Simulation summary

At the rev-vdW-DF2 level, W adatom on a free-standing 1H-TaS₂ monolayer containing a single top-layer S vacancy (adatom binding site reached from the lower side) (remark: the same calculation in r2SCAN+rVV10 missed its lab check) shows a height above the sheet's mid-plane of -1.99 Å.
According to r2SCAN+rVV10, one Sn atom on free-standing monolayer 1H-WSe2 with one W vacancy (at the transition state for passing through) has a height above the sheet's mid-plane of 1.68 Å, a Bader charge of Sn of 1.07 e, a Hirshfeld moment of Sn of 0.10 μB, a net spin moment of 2 μB, a shortest Sn-Se distance of 2.47 Å and a deformation energy of the sheet of 1.48 eV.
According to r2SCAN+rVV10, single Al atom on freestanding monolayer 1H-MoSe₂ with one Mo and three adjacent Se atoms removed from the upper face (adatom binding site reached from the lower side) (remark: this method missed its lab check) has a height above the sheet's mid-plane of -1.13 Å.
According to r2SCAN+rVV10, one Ir atom on suspended single-layer 1H-WS₂ with a pair of neighbouring V_S in the upper face (adatom binding site reached from the lower side) (remark: this method missed its lab check) has a height above the sheet's mid-plane of -2.66 Å.
At the r2SCAN+rVV10 level, one K atom on free-standing monolayer GaS with one S vacancy in the upper face (where it lands from below) (remark: this method missed its lab check) shows a height above the sheet's mid-plane of -4.65 Å.
At the r2SCAN+rVV10 level, h-BN monolayer, free-standing, with a 21.8° tilt grain boundary of 5- and 7-membered rings with like-atom N-N bonds, and one Ir atom (at the minimum-energy position) shows a height above the sheet's mid-plane of 1.97 Å, a Bader charge of Ir of 0.50 e, a Hirshfeld moment of Ir of 0.68 μB, a net spin moment of 1 μB and a shortest Ir-N distance of 1.86 Å.
At the r2SCAN+rVV10 level, one Cu atom on free-standing monolayer 1T-SnS2 with one S vacancy in the upper face (at the transition state for passing through) shows a height above the sheet's mid-plane of 0.44 Å, a Bader charge of Cu of 0.09 e, a Hirshfeld moment of Cu of 0.11 μB, a net spin moment of 1 μB, a shortest Cu-S distance of 2.39 Å and a shortest Cu-Sn distance of 2.41 Å.
At the r2SCAN+rVV10 level, h-BN monolayer, free-standing, with a 21.8° tilt grain boundary of 5- and 7-membered rings with like-atom B-B bonds, and one Sn atom (adatom binding site reached from the lower side) (remark: this method missed its lab check) shows a height above the sheet's mid-plane of -2.57 Å.
At the r2SCAN+rVV10 level, single Na atom on suspended h-BN monolayer containing one Stone-Wales (5-7-7-5) defect (adsorbed from above) (remark: this method missed its lab check; the atom heals the defect) shows a height above the sheet's mid-plane of 3.62 Å.
At the rev-vdW-DF2 level, Rh adatom on a free-standing 1H-NbS₂ monolayer containing a single top-layer S vacancy (adatom binding site reached from the lower side) (remark: the same calculation in r2SCAN+rVV10 missed its lab check) shows a height above the sheet's mid-plane of -1.98 Å.
According to rev-vdW-DF2, one palladium atom on free-standing monolayer 1H-TaS₂ with oxygen in place of one sulfur of the upper face (adatom binding site reached from the lower side) (remark: the same calculation in r2SCAN+rVV10 missed its lab check) has a height above the sheet's mid-plane of -2.83 Å.
According to r2SCAN+rVV10, h-BN monolayer, free-standing, with a 21.8° tilt grain boundary of 5- and 7-membered rings with like-atom N-N bonds, and one Ti atom (at the top of the penetration barrier) (remark: a lower path may be missing; the highest hop lies on one face, not in the crossing) has a height above the sheet's mid-plane of 2.17 Å, a Bader charge of Ti of 0.39 e, a Hirshfeld moment of Ti of 3.25 μB, a net spin moment of 4 μB, a shortest Ti-N distance of 2.41 Å and a shortest Ti-B distance of 2.41 Å.